| Compound | Case | Method | Remark | Tantalum 4f7/2 core-electron binding energy shift (ΔCEBE) from the same level in the substrate [eV] | Initial-state Ta 4f7/2 chemical shift referenced to the substrate signal [eV] | ΔBE_final(Ta 4f7/2) vs. substrate peak [eV] |
|---|---|---|---|---|---|---|
| θ-TaN(0001), with a full layer of NH in the places of the next N | surface Ta atom (bonded to 6 N; 1.2 Å below the surface's top heavy atom; one of 12 alike) | r2SCAN ΔSCF on r2SCAN+rVV10 geometries | its lab check passed, but had no case like this; an idealized termination; the slab is probably too thin, so it may be 0.4 eV off | -1.30 | -1.04 | -0.26 |